Computed values

the gas-phase dissociative electron attachment e⁻ + W(CO)4(NH3) → W(CO)3(NH3)⁻ + CO by B2GP-PLYP-D3(BJ)//ωB97X-D3(BJ) (remark: not checked against measurements) => thermochemical threshold at 0 K 0.86 eV
GaHCl⁻ formation by electron attachment to gas-phase GaH₂Cl with loss of a neutral hydrogen atom by CCSD(T)//ωB97X-D3(BJ) (remark: not checked against measurements) => thermochemical threshold at 0 K 1.37 eV
gas-phase dissociative ionization e⁻ + SbCl2(NHMe) → SbCl2⁺ + NHMe + 2 e⁻ by r²SCAN-D4//ωB97X-D3(BJ) (remark: not checked against measurements) => thermochemical threshold at 0 K 10.77 eV
dissociative electron attachment to gas-phase SF₂Cl yielding F⁻ and SFCl by B2GP-PLYP-D3(BJ)//ωB97X-D3(BJ) (remark: not checked against measurements) => thermochemical threshold at 0 K -1.27 eV
dissociative electron attachment to gas-phase VOCl₂ yielding O⁻ and VCl₂ by r²SCAN-D4//ωB97X-D3(BJ) (remark: not checked against measurements) => thermochemical threshold at 0 K 4.75 eV
dissociative electron attachment to gas-phase GeCl₂(OH₂) yielding Cl⁻ and GeCl(OH₂) by PBE0-D3(BJ)//ωB97X-D3(BJ) (remark: not checked against measurements) => thermochemical threshold at 0 K 0.65 eV
gas-phase dipolar dissociation e⁻ + SiCl₂(C₂H₄) → SiCl₂⁻ + C₂H₄⁺ + e⁻ by CCSD(T)//ωB97X-D3(BJ) (remark: not checked against measurements) => thermochemical threshold at 0 K 10.23 eV
gas-phase electron-impact dissociative ionization MnBr₃ + e⁻ → Br⁺ + MnBr₂ + 2e⁻ by ωB97M-V//ωB97X-D3(BJ) (remark: not checked against measurements) => thermochemical threshold at 0 K 12.70 eV